Q: What does HSE06 on r2SCAN geometries give for an O atom (neighbours Ga at 1.86 Å (which has 4 O), Zn at 1.90 Å (4 O), In at 2.10 Å (4 O); 2.7 Å from the defect) at an O vacancy (charge +1; the missing O was bonded to 2 In and 1 Zn; nearest metals Zn at 1.9 Å, In at 2.2 Å, In at 2.5 Å, Zn at 2.8 Å and Zn at 3.1 Å) in InGaZnO4 quenched into the amorphous state at 270 K ps⁻¹ (remark: not checked against measurements; a learned potential made the glass; this form is never the stable one in HSE06)?
A: The Fermi contact coupling A_iso of ¹⁷O is -64.5 MHz, the ¹⁷O hyperfine coupling A_xx (smallest-magnitude principal value) is -53.6 MHz, the intermediate-magnitude principal value of the ¹⁷O hyperfine tensor is -53.8 MHz and the largest-magnitude ¹⁷O A-tensor principal component is -86.0 MHz.